DFT results

## Ag3Rh3Ir6Al4 [Cm]
DFT-HSE06 results
density of states within about 0.4 eV of the Fermi energy: 0.575 states/eV per atom

## Sn7S5Se2 [C2/m], using the Cd7S5Se2 cell parameters
DFT-PBEsol results
density of states within about 0.4 eV of the Fermi energy: 0.138 states/eV per atom